First-principles data

Task: estimate the DFT (r2SCAN) result for NpCu₂Li₂Se₄ (No. 12).
Answer: conduction-band effective mass 6.60 mₑ

Q: What does DFT (r2SCAN) give for CaAgAs (P63mc)?
A: The conduction-band effective mass is 0.06 mₑ.

Q: What does r²SCAN+rVV10 give for C₄H₈N₆ (No. 14)?
A: The conduction-band effective mass is 4.10 mₑ.

Task: estimate the r²SCAN+rVV10 result for NdRbS₂ (No. 166).
Answer: conduction-band effective mass 0.56 mₑ

Task: estimate the DFT (r2SCAN) result for CsPbBF₄Cl₂ (No. 115).
Answer: conduction-band effective mass 1.10 mₑ

Q: What does r²SCAN+rVV10 give for ZnKAsSe₃ (No. 11)?
A: The conduction-band effective mass is 0.32 mₑ.

Q: What does r²SCAN+rVV10 give for Au₂Rb₅OCl (No. 71)?
A: The conduction-band effective mass is 0.84 mₑ.

Task: estimate the r²SCAN+rVV10 result for BiCa₂BaNa₃Sb₂ (No. 38).
Answer: conduction-band effective mass 0.46 mₑ

Task: estimate the DFT (r2SCAN) result for rhombohedral AlLiK₂F₆.
Answer: conduction-band effective mass 0.57 mₑ

Task: estimate the DFT (r2SCAN) result for Cd₂OS (No. 122).
Answer: conduction-band effective mass 0.12 mₑ

Q: What does r²SCAN+U give for Cr₂O₅P (No. 15)?
A: The conduction-band effective mass is 2.70 mₑ.

Task: estimate the r²SCAN+rVV10 result for PtCdCl₆ (No. 163).
Answer: conduction-band effective mass 5.30 mₑ

Task: estimate the r²SCAN+U result for V₃SrO₇ (No. 59).
Answer: conduction-band effective mass 10.00 mₑ

Q: What does DFT (r2SCAN) give for TlAsF₄ (No. 5)?
A: The conduction-band effective mass is 1.40 mₑ.

Task: estimate the r²SCAN+rVV10 result for C₂H₅N₃S₂ (No. 4).
Answer: conduction-band effective mass 4.50 mₑ

Q: What does DFT (r2SCAN) give for Gd₂O₅C (No. 40)?
A: The conduction-band effective mass is 3.10 mₑ.

Task: estimate the DFT (r2SCAN) result for monoclinic Cr₂NaK₃O₈.
Answer: conduction-band effective mass 7.00 mₑ

Q: What does r²SCAN+U give for Li₃MnSiO₇C (No. 11)?
A: The conduction-band effective mass is 7.20 mₑ.

Q: What does r²SCAN+rVV10 give for C₄H₁₆Cl₂N₈NiS₄ (No. 79)?
A: The conduction-band effective mass is 43.00 mₑ.

Q: What does r²SCAN+rVV10 give for C₁₁H₁₂O₇S (No. 11)?
A: The conduction-band effective mass is 2.30 mₑ.

Task: estimate the DFT (r2SCAN) result for Pr4CuO7 (C2/m).
Answer: conduction-band effective mass 1.70 mₑ

Task: estimate the r²SCAN+U result for MoNbCa₂O₆ (No. 14).
Answer: conduction-band effective mass 1.00 mₑ

Task: estimate the r²SCAN+U result for Mn₅Li₂O₁₀ (No. 2).
Answer: conduction-band effective mass 3.30 mₑ

Task: estimate the r²SCAN+rVV10 result for C₁₅H₁₀CsNO₄ (No. 4).
Answer: conduction-band effective mass 19.00 mₑ